First-principles data

## amorphous InGaZnO4 of low density (5.53 g/cm³), Ga atom (neighbours O at 1.83, 1.84 and 1.86 Å; H at 1.65 Å; nearest metal In at 3.06 Å; 1.65 Å from the defect) at an O vacancy holding two H (charge +1; as two H on metals; the missing O was bonded to 2 In, 1 Ga and 1 Zn; nearest metals Ga at 1.7 Å, Zn at 2.0 Å, In at 2.6 Å, In at 2.9 Å and Ga at 3.1 Å)
r2SCAN meta-GGA results
remark: a learned potential made the glass; the structure isn't a minimum in HSE06; this method's Ga and In couplings were 30 to 70% too small in two measured radicals; the isotropic part lacks core polarization; this form is never the stable one in HSE06
⁶⁹Ga isotropic HFC constant: 48.3 MHz
⁶⁹Ga principal hyperfine coupling (smallest in magnitude): 44.7 MHz
⁶⁹Ga HFC tensor principal value of intermediate magnitude: 45.8 MHz
⁶⁹Ga hyperfine tensor eigenvalue of greatest magnitude: 54.4 MHz

## a-GaZnO (Ga:Zn = 5:1), Ga atom (neighbours O at 1.84, 1.88, 1.89 and 1.98 Å; nearest metal Ga at 2.89 Å; 1.8 Å from the defect) at an O vacancy (charge +1; the missing O was bonded to 3 Ga; nearest metals Ga at 1.8 Å, Ga at 1.9 Å, Ga at 2.5 Å, Zn at 3.1 Å and Ga at 3.4 Å)
LAK on r2SCAN geometries results
remark: not checked against measurements; a learned potential made the glass; the isotropic part lacks core polarization; this form is never the stable one in HSE06
⁶⁹Ga isotropic HFC constant: 505 MHz
⁶⁹Ga principal hyperfine coupling (smallest in magnitude): 479 MHz
⁶⁹Ga HFC tensor principal value of intermediate magnitude: 482 MHz
⁶⁹Ga hyperfine tensor eigenvalue of greatest magnitude: 553 MHz

## a-InGaO (In:Ga = 1:5), Ga atom (neighbours O at 1.88, 1.89, 1.90, 1.95 and 2.01 Å; nearest metal Ga at 2.83 Å; 4.64 Å from the defect) at interstitial H (charge 0; as a hydroxyl; nearest metals Ga at 2.1 Å, Ga at 2.4 Å, In at 2.7 Å, Ga at 2.7 Å and Ga at 3.3 Å)
HSE06 on r2SCAN geometries results
remark: not checked against measurements; a learned potential made the glass; this method's Ga and In couplings were 30 to 70% too small in two measured radicals; the isotropic part lacks core polarization; this form is never the stable one in HSE06
⁶⁹Ga isotropic HFC constant: 96.0 MHz
⁶⁹Ga principal hyperfine coupling (smallest in magnitude): 93.0 MHz
⁶⁹Ga HFC tensor principal value of intermediate magnitude: 93.0 MHz
⁶⁹Ga hyperfine tensor eigenvalue of greatest magnitude: 103 MHz

## amorphous Ga2O3, Ga atom (neighbours O at 1.87, 1.89, 1.94, 1.98 and 2.17 Å; nearest metal Ga at 2.83 Å; 1.9 Å from the defect) at an O vacancy (charge +1; the missing O was bonded to 3 Ga; nearest metals Ga at 1.8 Å, Ga at 1.9 Å, Ga at 2.2 Å, Ga at 3.4 Å and Ga at 3.5 Å)
r2SCAN meta-GGA results
remark: not checked against measurements; a learned potential made the glass; this method's Ga and In couplings were 30 to 70% too small in two measured radicals; the isotropic part lacks core polarization; this form is never the stable one in HSE06
⁶⁹Ga isotropic HFC constant: 182 MHz
⁶⁹Ga principal hyperfine coupling (smallest in magnitude): 168 MHz
⁶⁹Ga HFC tensor principal value of intermediate magnitude: 169 MHz
⁶⁹Ga hyperfine tensor eigenvalue of greatest magnitude: 210 MHz

## a-InGaZnO (In:Ga:Zn = 1:3:2), Ga atom (neighbours O at 1.84, 1.85, 1.87 and 1.88 Å; nearest metal In at 3.00 Å; 2.71 Å from the defect) at interstitial H (charge 0; as H on metal; nearest metals In at 2.2 Å, Ga at 2.7 Å, Ga at 2.9 Å, Zn at 3.0 Å and Zn at 3.0 Å)
r2SCAN meta-GGA results
remark: a learned potential made the glass; this method's Ga and In couplings were 30 to 70% too small in two measured radicals; the isotropic part lacks core polarization; this form is never the stable one in HSE06
⁶⁹Ga isotropic HFC constant: -21.8 MHz
⁶⁹Ga principal hyperfine coupling (smallest in magnitude): -21.2 MHz
⁶⁹Ga HFC tensor principal value of intermediate magnitude: -21.8 MHz
⁶⁹Ga hyperfine tensor eigenvalue of greatest magnitude: -22.4 MHz